## perovskite CaTiO3 with 7 Zr for Ti in 8 formula units, one quasi-random cell, stress-free, space group P-1, pseudocubic axes a ≤ b ≤ c, single domain at 0 K and fixed strain
GGA-PBEsol results
remark: not checked against measurements; r2SCAN+rVV10 overestimates undoped CaTiO3's permittivity
large-signal permittivity along a over ±1 MV/cm: 86.0
ΔPa at E = 1 MV/cm: 7.53 μC/cm2
energy-storage density W at E = 1 MV/cm (E ∥ a): 3.44 J/cm³